GeSiO$_4$ (No. 65), biaxial ε$_∥$ = +2%, (001) plane; GW (G0W0@PBE); theoretical band gap: 5.24 eV
Sn$_4$Se$_5$S$_3$ (No. 8); r²SCAN+D3(BJ); theoretical smallest direct gap: 1.176 eV
PbCdCa (No. 189); GGA-PBEsol; density of states within about 0.2 eV of the Fermi level: 0.203 states/eV per atom
HfZrGe4Si2O16 (C2/m), -2.25% biaxial strain in the (001) plane, other dimensions held; GGA-PBEsol; energy relative to the unstrained cell: 18.83 meV/atom; mean in-plane stress, positive in tension: -13.60 GPa
trigonal Te (P3121), +1.5% shear strain between [1-100] and [0001]; PET-OMAD-S+D3(BJ) (machine-learned potential) (remark: doubtful: it relaxed to a cell whose proportions differ from the given one's by over 8%); energy relative to the unstrained cell: 0.538 meV/atom; shear stress: 0.366 GPa
SnNbS$_2$Se$_2$ (No. 8); r²SCAN+D3(BJ); lattice constant a: 13.51 Å; lattice constant b: 3.612 Å; lattice constant c: 6.573 Å; density: 5.135 g/cm³; mean distance to the nearest neighbour: 2.526 Å; β of the conventional cell: 119.0 °
TaBiPb$_2$O$_6$ (No. 25); rev-vdW-DF2; volume: 17.0 Å³/atom
Hg3SSeTe (P3m1), on the lattice of Cd3SSeTe; GGA-PBE (remark: doubtful: the k-mesh, or the interpolation on it, may be too coarse); transverse speed of sound in a polycrystal: 1.168 km/s; elastic Debye temperature: 125.8 K